Y4Se3S2 [C2/m]; r²SCAN+rVV10; elastic constant C11: 90.2 GPa; elastic constant C12: 49.0 GPa; elastic constant C13: 33.4 GPa; elastic constant C22: 123 GPa; elastic constant C23: 25.5 GPa; elastic constant C33: 131 GPa
tetragonal SrPd₄Pt₂ [I4/mmm]; r2SCAN; density of states at the Fermi energy including spin-orbit interaction: 0.91 per eV per atom
orthorhombic Ti₃Ga₅ [Cmcm]; r2SCAN; intraband plasma frequency: 2.78 eV; RMS Fermi velocity: 3.22 ×10⁵ m/s; ρ·λ: 21.9 ×10⁻¹⁶ Ω m²; ωp,min: 2.63 eV; maximum Drude plasma frequency: 2.90 eV; resistivity × MFP along the best axis: 21.2 ×10⁻¹⁶ Ω m²
Sr2Rh2Ge [Fdd2]; r2SCAN; density of states at the Fermi level: 0.42 per eV per atom